First-principles data

* amorphous InGaZnO4 with 6.9 OH per nm², surface Zn atom (bonded to 4 O; 2.5 Å below the adsorbate-free surface's top heavy atom) beside the adsorbed product of the step O-H* + AlMe3 → O-AlMe2* + CH4, coverage 0.86 per nm²: HSE06 ΔSCF on r2SCAN+rVV10 geometries (remark: its lab check passed, but had no case like this; one small patch, and a learned potential made the glass; the surface is metastable, as it has a lower form; its calibration, in a metal, may not carry over; the product may have lower forms) EB(Zn 2p3/2) (adsorbate-free surface E_vac = 0, calibrated to one experimental line) 1026.14 eV